First-principles data

Task: estimate the mBEEF result for ordered Sn$_{0.5}$Ge$_{1.5}$C [#8] (at 4 GPa) (remark: doubtful).
Answer: density of states within about 0.2 eV of the Fermi level 0.270 states/eV per atom

Q: What does rev-vdW-DF2 give for C$_3$Ta$_4$V$_2$ [#156]?
A: The density of states within about 0.2 eV of the Fermi level is 0.339 states/eV per atom.

Q: What does HISS give for CuFe2IO6 [R3]?
A: The computed band gap is 3.27 eV.

Q: What does HSE06 give for AgLiSe [#67]?
A: The computed band gap is 2.62 eV.